harmonic transition-state theory on r²SCAN+rVV10//rev-vdW-DF2 predicts that the reaction CHCHCHCC* → CHCHCH* + C2* on Si-terminated PtSi(011) (axes b < a < c) (remark: the same calculation in rev-vdW-DF2 missed its lab check on barriers; the surface itself rearranges) has a log10 of the forward rate coefficient in s⁻¹ at 200 °C of -8.7, a log10 of the forward rate coefficient in s⁻¹ at 300 °C of -4.8 and a log10 of the forward rate coefficient in s⁻¹ at 400 °C of -2.0.
harmonic transition-state theory on r²SCAN+rVV10//rev-vdW-DF2 predicts that SiHOCH(CH<sub>2</sub>N(CH<sub>3</sub>)<sub>2</sub>)(CH<sub>3</sub>)* → SiOCH(CH<sub>2</sub>N(CH<sub>3</sub>)<sub>2</sub>)(CH<sub>3</sub>)* + H* on the Ni(111) surface (remark: the same calculation in rev-vdW-DF2 missed its lab check on barriers) has a log10 of the forward rate coefficient in s⁻¹ at 200 °C of 12.7, a log10 of the forward rate coefficient in s⁻¹ at 300 °C of 12.8, a log10 of the forward rate coefficient in s⁻¹ at 400 °C of 12.9 and a log10 of the reverse rate coefficient in s⁻¹ per surface site at 300 °C, for unit coverages of the reacting species of 10.1.
harmonic transition-state theory on optB88-vdW//rev-vdW-DF2 gives the elementary step CH<sub>2</sub>CH* + * → CH<sub>2</sub>* + CH* on Rh(111) (remark: the same calculation in rev-vdW-DF2 missed its lab check on barriers) a log10 of the forward rate coefficient in s⁻¹ at 200 °C of 3.6, a log10 of the forward rate coefficient in s⁻¹ at 300 °C of 5.3, a log10 of the forward rate coefficient in s⁻¹ at 400 °C of 6.5 and a log10 of the reverse rate coefficient in s⁻¹ per surface site at 300 °C, for unit coverages of the reacting species of 2.7.
harmonic transition-state theory on rev-vdW-DF2 predicts that the decomposition of Al(CH<sub>3</sub>CH(CH<sub>2</sub>)CH<sub>3</sub>)2I* to Al(CH<sub>3</sub>CH(CH<sub>2</sub>)CH<sub>3</sub>)I* and CH<sub>3</sub>CH(CH<sub>2</sub>)CH<sub>3</sub>* on the Al/Sc-terminated (111) surface of Al<sub>3</sub>Sc (remark: this method missed its lab check on barriers; an adsorbate has partly split) has a log10 of the forward rate coefficient in s⁻¹ at 200 °C of 5.0, a log10 of the forward rate coefficient in s⁻¹ at 300 °C of 6.3 and a log10 of the forward rate coefficient in s⁻¹ at 400 °C of 7.2.
harmonic transition-state theory on RPBE//rev-vdW-DF2 predicts that the reaction Al(C2H5)3* → Al(C2H5)2* + C2H5* on Al/Ni-terminated NiAl(110) precovered with 5.3 C2H5 per nm² (lateral cell area: 0.94 nm²) (remark: the layer rearranges into a lower form than its reference; an adsorbed state may be short-lived; counts from the reactant's rearranged layer; the top may be too high, as its layer is in a higher form than the reactant's; may be too fast, as any rise to the separated fragments isn't counted; the reactant is unbound in this method, so this means little) has a log10 of the forward rate coefficient in s⁻¹ at 200 °C of -30.8, a log10 of the forward rate coefficient in s⁻¹ at 300 °C of -23.8 and a log10 of the forward rate coefficient in s⁻¹ at 400 °C of -18.9.
harmonic transition-state theory on rev-vdW-DF2 gives BH<sub>3</sub>* + Cl* → BH<sub>2</sub>* + HCl* over Mo(110) at an Cl precoverage of 8.9 per nm² (lateral cell area: 1.12 nm²) (remark: this method missed its lab check on clean surfaces' barriers; the layer rearranges into a higher form than its reference, and a lower one may exist) a lg(k<sub>f</sub>/s⁻¹) at 200 °C, site-normalised, unit coverages of 2.3, a lg(k<sub>f</sub>/s⁻¹) at 300 °C, site-normalised, unit coverages of 4.3, a lg(k<sub>f</sub>/s⁻¹) at 400 °C, site-normalised, unit coverages of 5.7 and a log10 of the reverse rate coefficient in s⁻¹ per surface site at 300 °C, for unit coverages of the reacting species of 5.3.
harmonic transition-state theory on r²SCAN+rVV10//rev-vdW-DF2 gives the reaction COOH* → CO* + OH* on Ir(211) (remark: the same calculation in rev-vdW-DF2 missed its lab check on barriers) a log10 of the forward rate coefficient in s⁻¹ at 200 °C of 8.9, a log10 of the forward rate coefficient in s⁻¹ at 300 °C of 9.7, a log10 of the forward rate coefficient in s⁻¹ at 400 °C of 10.3 and a log10 of the reverse rate coefficient in s⁻¹ per surface site at 300 °C, for unit coverages of the reacting species of -1.4.
harmonic transition-state theory on RPBE//rev-vdW-DF2 gives the reaction Ru(C2H5)Cp(CO)2* → Ru(C2H5)(CO)2* + (Cp)* on Ru(0001) precovered with 7.5 NH per nm² (lateral cell area: 1.59 nm²) (remark: may be too fast, as any rise to the separated fragments isn't counted; the reactant is unbound in this method, so this means little) a log10 of the forward rate coefficient in s⁻¹ at 200 °C of 4.3, a log10 of the forward rate coefficient in s⁻¹ at 300 °C of 6.2 and a log10 of the forward rate coefficient in s⁻¹ at 400 °C of 7.5.
harmonic transition-state theory on r²SCAN+rVV10//rev-vdW-DF2 gives the reaction Ti(CH3)2(Cp)* → Ti(CH3)2* + (Cp)* on Si-terminated C49-TiSi2(021) (axes a < c < b) (remark: the same calculation in rev-vdW-DF2 missed its lab check on barriers) a log10 of the forward rate coefficient in s⁻¹ at 200 °C of -4.6, a log10 of the forward rate coefficient in s⁻¹ at 300 °C of -1.3 and a log10 of the forward rate coefficient in s⁻¹ at 400 °C of 1.0.
harmonic transition-state theory on rev-vdW-DF2 gives the reaction Al(CH3)2* → Al(CH3)* + CH3* on Al-terminated RuAl(100) (remark: this method missed its lab check on barriers) a log10 of the forward rate coefficient in s⁻¹ at 200 °C of 6.4, a log10 of the forward rate coefficient in s⁻¹ at 300 °C of 7.4, a log10 of the forward rate coefficient in s⁻¹ at 400 °C of 8.2 and a log10 of the reverse rate coefficient in s⁻¹ per surface site at 300 °C, for unit coverages of the reacting species of 9.8.
harmonic transition-state theory on r²SCAN+rVV10//rev-vdW-DF2 predicts that the reaction CN* → C* + N* on Al-terminated θ-CuAl2(001) (remark: the same calculation in rev-vdW-DF2 missed its lab check on barriers; the surface itself rearranges) has a log10 of the forward rate coefficient in s⁻¹ at 200 °C of -4.6, a log10 of the forward rate coefficient in s⁻¹ at 300 °C of -1.7, a log10 of the forward rate coefficient in s⁻¹ at 400 °C of 0.4 and a log10 of the reverse rate coefficient in s⁻¹ per surface site at 300 °C, for unit coverages of the reacting species of -6.6.
harmonic transition-state theory on rev-vdW-DF2 predicts that the surface reaction SiHF* → SiF* + H* on the Si-terminated IrSi(011) surface (axes b < a < c) (remark: this method missed its lab check on barriers) has a log10 of the forward rate coefficient in s⁻¹ at 200 °C of 7.4, a log10 of the forward rate coefficient in s⁻¹ at 300 °C of 8.3, a log10 of the forward rate coefficient in s⁻¹ at 400 °C of 8.9 and a log10 of the reverse rate coefficient in s⁻¹ per surface site at 300 °C, for unit coverages of the reacting species of 8.7.
harmonic transition-state theory on optB88-vdW//rev-vdW-DF2 predicts that SiF* + H* → HF* + Si* on Mo<sub>3</sub>Si (110), Si-terminated surface (remark: the same calculation in rev-vdW-DF2 missed its lab check on barriers) has a lg(k<sub>f</sub>/s⁻¹) at 200 °C, site-normalised, unit coverages of -4.7, a lg(k<sub>f</sub>/s⁻¹) at 300 °C, site-normalised, unit coverages of -1.5, a lg(k<sub>f</sub>/s⁻¹) at 400 °C, site-normalised, unit coverages of 0.8 and a log10 of the reverse rate coefficient in s⁻¹ per surface site at 300 °C, for unit coverages of the reacting species of 6.0.
harmonic transition-state theory on rev-vdW-DF2 gives the surface reaction Al(N(CH<sub>3</sub>)<sub>2</sub>)2(Me-amd)(ads) → Al(N(CH<sub>3</sub>)<sub>2</sub>)(Me-amd)(ads) + N(CH<sub>3</sub>)<sub>2</sub>(ads) on Al/Ir-terminated IrAl(110) (Me-amd: N,N'-dimethylacetamidinate) (remark: this method missed its lab check on barriers) a log10 of the forward rate coefficient in s⁻¹ at 200 °C of 5.7, a log10 of the forward rate coefficient in s⁻¹ at 300 °C of 7.4, a log10 of the forward rate coefficient in s⁻¹ at 400 °C of 8.6, a log10 of the reverse rate coefficient in s⁻¹ per surface site at 300 °C, for unit coverages of the reacting species of 2.1 and a log10 of the reactive sticking coefficient at 300 °C of 0.0.
harmonic transition-state theory on r²SCAN+rVV10//rev-vdW-DF2 predicts that the dissociation of adsorbed Ta(CH<sub>3</sub>O)(NH<sub>3</sub>) to adsorbed Ta(CH<sub>3</sub>O) and NH<sub>3</sub> on N-terminated ε-TaN(10-11) (remark: the same calculation in rev-vdW-DF2 missed its lab check on barriers) has a log10 of the forward rate coefficient in s⁻¹ at 200 °C of 5.8, a log10 of the forward rate coefficient in s⁻¹ at 300 °C of 7.1, a log10 of the forward rate coefficient in s⁻¹ at 400 °C of 8.0 and a log10 of the reverse rate coefficient in s⁻¹ per surface site at 300 °C, for unit coverages of the reacting species of 2.7.
harmonic transition-state theory on r²SCAN+rVV10//rev-vdW-DF2 predicts that Al(N(CH<sub>3</sub>)<sub>3</sub>)_ads → Al_ads + N(CH<sub>3</sub>)<sub>3</sub>_ads on Al<sub>3</sub>Ta(110) (Al termination) (remark: the same calculation in rev-vdW-DF2 missed its lab check on barriers) has a log10 of the forward rate coefficient in s⁻¹ at 200 °C of 9.9, a log10 of the forward rate coefficient in s⁻¹ at 300 °C of 10.5, a log10 of the forward rate coefficient in s⁻¹ at 400 °C of 10.8 and a log10 of the reverse rate coefficient in s⁻¹ per surface site at 300 °C, for unit coverages of the reacting species of 7.0.